Simulation summary

crystal	symmetry	case	functional	remark	calculated bandgap [eV]	experimental value
CI2Se4	No. 33	-	HSE06+D3	-	2.35	-
CaZnSi	No. 194	-2.25% biaxial strain in the (0001) plane	LAK	-	0.00	-
Pb2CdSSe2	No. 107	+1.6% biaxial strain in the (001) plane, other dimensions held	PBEsol	-	0.00	-
double perovskite Ba2UZnO6	-	+4.5% biaxial strain in the (001) plane	EV93	-	1.67	-
IrRu4Ni3	No. 10	-	vdW-DF3-opt2	-	0.00	-
SrLaAgSe3	No. 12	-0.75% biaxial strain in the (010) plane	HSEsol	-	1.67	-
wurtzite MgTe	P63mc	+1.8% shear strain between [1-100] and [11-20]	HSE03	-	3.08	unstrained MgTe (β, wurtzite, P63mc): band gap = 3.49 eV (direct)
KRhF6	No. 148	-	r²SCAN+SOC	doubtful: the gap is so narrow that the bands may be crossed or inverted	0.06	-